DFT results

Calculations on ordered Ge0.25Si0.75O2(010) (space group Immm, no. 71) (9.0 Å film) with LDA (remark: doubtful: it includes the strain energy of another functional's geometry) yield a surface energy of 1.7 J/m2.
Calculations on AsGa2N(11-20) (space group P3m1, no. 156) (9.0 Å film) with LDA (remark: doubtful: it includes the strain energy of another functional's geometry) yield a surface energy of 0.2 J/m2.
Calculations on the (110) surface of IrO2 (space group P42/mnm) (16.0 Å film) with SevenNet-0 (machine-learned potential) yield a surface energy of 0.9 J/m2.
With PET-MAD-S 1.6 (machine-learned potential), we obtain for C2SiTa(11-20) (space group R3m, no. 160) (4.8 Å film) a surface energy of 2.2 J/m2.